First-principles data

r2SCAN+D3(BJ) gives MgZn3Se3Te (Amm2) a mean electron effective mass of 0.15 m_e.

r²SCAN gives La3Ga2 (I4/mmm) a density of states within about 0.2 eV of the Fermi level of 1.080 states/eV per atom.